Calculated properties

intermetallic Cd$_3$IrAu$_2$ (P4/mmm, No. 123) / PET-OMAD-S (machine-learned potential) / lowest ω$_{opt}$(Γ) (< 0 if imaginary) 47.40 1/cm
Sb3AlNAs3 (Cm) / DFT (r2SCAN) (remark: doubtful: it relaxed to a cell whose proportions differ from the given one's by over 8%) / lowest ω$_{opt}$(Γ) (< 0 if imaginary) 28.87 1/cm
Ga$_4$AsP$_3$ (I$\bar{4}$2m, No. 121) / SevenNet-0 (machine-learned potential) / lowest ω$_{opt}$(Γ) (< 0 if imaginary) 96.55 1/cm
Sc2GeC (R3m) / DFT (r2SCAN) / lowest ω$_{opt}$(Γ) (< 0 if imaginary) 103.6 1/cm
In$_3$Al$_2$P$_4$Bi (R3m, No. 160) / DFT-PBEsol / lowest ω$_{opt}$(Γ) (< 0 if imaginary) 30.56 1/cm / mean κ$_{lat}$ (T = 300 K) 14.47 W/mK / lattice contribution to the thermal conductivity normal to the c axis at 300 K 17.92 W/mK / directionally averaged lattice thermal conductivity at 300 K without isotope scattering 14.51 W/mK
cesium rubidium iodide Cs$_3$RbI$_4$ (Cmmm, No. 65) / DFT (r2SCAN) / lowest ω$_{opt}$(Γ) (< 0 if imaginary) 20.28 1/cm / average high-frequency dielectric constant 2.631 / directionally averaged long-wavelength refractive index 1.622
molybdenum monocarbide (Cmcm, No. 63), at 4 GPa / hybrid DFT (HSE06) / lowest ω$_{opt}$(Γ) (< 0 if imaginary) 139.1 1/cm
infinite-layer CuCaO$_2$, +1% uniaxial strain along [100] / SevenNet-0 (machine-learned potential) / lowest ω$_{opt}$(Γ) (< 0 if imaginary) 112.5 1/cm
magnesium zinc sulfide MgZn$_3$S$_4$ (P3m1, No. 156), on the lattice of MgCd3S4 / DFT (r2SCAN) / lowest ω$_{opt}$(Γ) (< 0 if imaginary) 55.41 1/cm
Ti3Mo2Rh (P4/mmm) / DFT (r2SCAN) / lowest ω$_{opt}$(Γ) (< 0 if imaginary) 78.40 1/cm
AgPbSeF (P4/nmm), -1.5% biaxial strain in the (001) plane / DFT (r2SCAN) / lowest ω$_{opt}$(Γ) (< 0 if imaginary) 35.64 1/cm / average high-frequency dielectric constant 8.537 / directionally averaged long-wavelength refractive index 2.922
ZnO2 (Pa-3) / DFT-PBEsol / lowest ω$_{opt}$(Γ) (< 0 if imaginary) 125.7 1/cm / mean κ$_{lat}$ (T = 300 K) 11.92 W/mK / directionally averaged lattice thermal conductivity at 300 K without isotope scattering 12.17 W/mK
SrCa2S3 (P-3m1) / DFT (r2SCAN) / lowest ω$_{opt}$(Γ) (< 0 if imaginary) 105.5 1/cm / mean κ$_{lat}$ (T = 300 K) 9.025 W/mK / lattice contribution to the thermal conductivity normal to the c axis at 300 K 9.936 W/mK / phonon thermal conductivity along the c-axis at 300 K 7.204 W/mK / directionally averaged lattice thermal conductivity at 300 K without isotope scattering 9.310 W/mK
tetragonal AgCu₂AsTe₄ (I4̄2m), (001) biaxial strain, ε = -1.6% / PET-OMAD-S (machine-learned potential) / lowest ω$_{opt}$(Γ) (< 0 if imaginary) 30.62 1/cm
MoFe2Ni (P4/mmm), at 2.5 GPa / DFT-PBEsol / lowest ω$_{opt}$(Γ) (< 0 if imaginary) 166.5 1/cm
intermetallic NbNi$_6$Ga (P$\bar{6}$m2, No. 187) / DFT-PBEsol / lowest ω$_{opt}$(Γ) (< 0 if imaginary) 116.1 1/cm / e-ph resistivity at 300 K (I ∥ ab) 67.62 μΩ·cm / c-axis resistivity due to electron-phonon scattering at 300 K 27.08 μΩ·cm / EPC constant λ 0.239 / electronic mean free path at T = 300 K 7.424 nm
CaNi2Cd (R-3m) / DFT (r2SCAN) / lowest ω$_{opt}$(Γ) (< 0 if imaginary) 76.20 1/cm
Hg$_3$SSe$_2$ (P31m, No. 157) / Stillinger-Weber (force field) / lowest ω$_{opt}$(Γ) (< 0 if imaginary) 48.25 1/cm
Zn$_2$GeSiN$_4$ (I$\bar{4}$2m, No. 121) / DFT-PBEsol / lowest ω$_{opt}$(Γ) (< 0 if imaginary) 180.7 1/cm / average high-frequency dielectric constant 5.657 / directionally averaged long-wavelength refractive index 2.378
calcium phosphide (P$\bar{3}$m1, No. 164) / DFT-PBEsol / lowest ω$_{opt}$(Γ) (< 0 if imaginary) 142.6 1/cm
Cd$_3$Be$_2$STe$_4$ (Imm2, No. 44) / DFT (r2SCAN) / lowest ω$_{opt}$(Γ) (< 0 if imaginary) 31.45 1/cm / average high-frequency dielectric constant 7.207 / directionally averaged long-wavelength refractive index 2.685
intermetallic MgYZn$_2$Ga (I$\bar{4}$m2, No. 119) / DFT-PBEsol / lowest ω$_{opt}$(Γ) (< 0 if imaginary) 98.90 1/cm
In$_2$CdSiO$_6$ (R3, No. 146), +0.75% biaxial strain in the (0001) plane / DFT-PBEsol / lowest ω$_{opt}$(Γ) (< 0 if imaginary) 95.85 1/cm / average high-frequency dielectric constant 4.799 / directionally averaged long-wavelength refractive index 2.191 / optical anisotropy Δn (n$_e$ − n$_o$) -0.070
PoTeSe4 (P2/m), +3.6% shear strain between [100] and [010] / rVV10 / lowest ω$_{opt}$(Γ) (< 0 if imaginary) 16.01 1/cm